[RPBE] Zn diffusion along the (11-22)[1-100] symmetric tilt grain boundary in hcp Ru (remark: the same calculation in r2SCAN missed its lab check): segregation energy from the Ru lattice interior, most stable bulk site as reference (negative = stable segregation) = -0.34 eV